1. Al<sub>2</sub>B<sub>2</sub>SbP<sub>3</sub> [Fmm2, no. 42]: GGA-PBEsol density 3.486 g/cm³, mean distance to the nearest neighbour 2.142 Å, lattice constant a 7.104 Å, lattice constant b 7.254 Å, lattice constant c 10.73 Å, mean distance from Sb to its 4 nearest neighbours 2.434 Å
2. Cd<sub>3</sub>Zn<sub>3</sub>S<sub>4</sub>Se<sub>2</sub> [P3m1, no. 156]: DFT-LDA electron effective mass 0.11 m_e
3. Zn<sub>2</sub>GaAl<sub>3</sub>O<sub>8</sub> [R-3m, no. 166]: MS2 computed band gap 3.52 eV
4. In<sub>3</sub>P<sub>2</sub>As [Imm2, no. 44]: MS2 (remark: doubtful: it includes the strain energy of another functional's geometry) formation energy -0.21 eV/atom
5. ZrSnS<sub>2</sub>Se<sub>2</sub> [Pm, no. 6]: PBE+D3(BJ) mean spacing of the layers 5.910 Å
6. Fe [Fm-3m, no. 225], Cu<sub>Fe</sub>, 1 out of 27: GGA-PBEsol (remark: doubtful) lattice constant a 3.410 Å, mean distance from the doped site to its 12 nearest neighbours 2.457 Å, change in volume per atom 0.610 %
7. Au<sub>5</sub>Ag, thin (100)-oriented layer, thickness ≈ 14 Å, indexed as {111} in the underlying cubic cell: GGA-PBE work function 5.11 eV
8. HfNb2VC4 [R3m], (11-20) surface, 4.7 Å film: GGA-PBE work function 3.88 eV
9. C54 TiSi<sub>2</sub>: vdW-DF-cx (remark: doubtful: it includes the strain energy of another functional's geometry) formation energy -0.62 eV/atom [experiment: formation enthalpy -42.9 kcal/mol (orthorhombic)]
10. InAl<sub>2</sub>As<sub>3</sub> [Imm2, no. 44], (010) surface plane, film thickness 12.4 Å: RPBE+D3 (remark: doubtful: it includes the strain energy of another functional's geometry) surface energy 0.91 J/m2
11. SnGe<sub>6</sub>Si [P3m1, no. 156]: MS2 density of states within about 0.4 eV of the Fermi level 0.063 states/eV per atom
12. Sr<sub>2</sub>PdO<sub>3</sub> [Immm, no. 71], (010) surface plane, film thickness 4.0 Å: r²SCAN ionization potential 3.43 eV